Computed values

Q: What does PBEsol give for TaNbCN [R3m] (-1% biaxial strain in the (0001) plane)?
A: The relative change in the (0001) interplanar spacing is 0.808 %.

Q: What does PBE+D3(BJ) give for rhombohedral As2PbSn [R3m] (-0.8% biaxial strain in the (0001) plane)?
A: The relative change in the (0001) interplanar spacing is 0.433 %.

Q: What does PBEsol give for NaLiNb2O6 [R3] (-3.6% biaxial strain in the (0001) plane)?
A: The relative change in the (0001) interplanar spacing is 2.545 %.

Q: What does PBE+D3(BJ) give for trigonal Mo3ReS4Se4 [P3m1] (-1.5% biaxial strain in the (0001) plane)?
A: The relative change in the (0001) interplanar spacing is 0.606 %.